DFT results

Hf4ZnSnN2 in P-6m2, S substituting for N, 1 in 8 / r²SCAN / electronic density of states near the Fermi level (within about 0.4 eV): 0.357 states/eV per atom
BaMoO₃ in R3̄m, No. 166, point defect Ce_Ba, sublattice concentration 1/7 / r²SCAN / electronic density of states near the Fermi level (within about 0.4 eV): 0.730 states/eV per atom
Pd₉CuBi₂ in P4/mmm, No. 123, neutral point defect Cu_Bi, 24-atom host supercell / r²SCAN / electronic density of states near the Fermi level (within about 0.4 eV): 0.794 states/eV per atom
Au₄Cu in I4/mmm, No. 139, point defect In_Au (next to 8 Au and 4 Cu), sublattice concentration 1/20 / r²SCAN (remark: doubtful: the k-mesh, or the interpolation on it, may be too coarse) / electronic density of states near the Fermi level (within about 0.4 eV): 0.266 states/eV per atom